Calculated properties

## polar orthorhombic (Pca21) ZrO2 with Ge on 6.25% of the cation sites, clamped to the polar phase's (111) plane at +1% biaxial strain, in its own lowest orientation, one quasi-random Zr30Ge2O64 cell
r²SCAN+rVV10 results
cell volume divided by the number of cation sites: 34.13 Å^3
mean biaxial stress (tension positive): 2.3 GPa

## sphalerite-structure GaN:Lu (16.7 at.% of cations), fully relaxed, single Ga₄₀Lu₈N₄₈ SQS
r²SCAN+rVV10 results
cell volume divided by the number of cation sites: 24.17 Å^3

## La-doped wurtzite GaN with La on 16.7% of cation sites, no applied stress, one quasirandom Ga₄₀La₈N₄₈ supercell, lowest-energy route found for polarity inversion of 48 f.u., path unconstrained
r²SCAN+rVV10 results
transition-state volume per cation: 26.00 Å^3
axial ratio c/a of the saddle-point configuration: 1.648
calculated band gap (at the transition state): 1.58 eV

## orthorhombic Pca21 ZrO₂ in which La takes 12.5% of the metal sites by filling one adjacent metal plane after another normal to the a axis and 3.12% of the O atoms are removed to balance the charge, σ = 0, Zr₂₈La₄O₆₂ supercell
r²SCAN+rVV10 results
remark: a more distorted form of the stress-free polar phase is lower
cell volume divided by the number of cation sites: 35.13 Å^3
mean polar off-site displacement of the anion sublattice from fluorite: 0.225 Å

## GaN in the flat-layer P6_3/mmc-type hexagonal structure (planarity imposed), 33.3% of cation sites occupied by La, lattice-matched in plane to wurtzite (0001), biaxially strained by 0%, one SQS supercell (Ga₃₂La₁₆N₄₈)
r²SCAN+rVV10 results
cell volume divided by the number of cation sites: 30.59 Å^3
ratio of lattice constants c/a: 1.749
mean biaxial stress (tension positive): -0.8 GPa

## wurtzite Al₀.₇₅Sc₀.₂₅N in which Ca replaces 12.5% of the cations and 4.17% of the N sites are left vacant for charge compensation, no applied stress, one quasirandom Al₃₀Sc₁₂Ca₆N₄₆ supercell, lowest-energy route found for polarity inversion of 48 f.u., path unconstrained
r²SCAN+rVV10 results
transition-state volume per cation: 23.61 Å^3
axial ratio c/a of the saddle-point configuration: 1.440
calculated band gap (at the transition state): 1.10 eV

## t-ZrO₂:Sr (P42/nmc) with 6.25% Sr on the cation sublattice and 3.12% charge-compensating V_O on the O sublattice, fully relaxed, single Zr₃₀Sr₂O₆₂ SQS
r²SCAN+rVV10 results
cell volume divided by the number of cation sites: 33.92 Å^3

## tetragonal (P42/nmc) Hf0.5Zr0.5O2 with Te on 6.25% of the cation sites, stress-free, one quasi-random Hf15Zr15Te2O64 cell
r²SCAN+rVV10 results
cell volume divided by the number of cation sites: 33.85 Å^3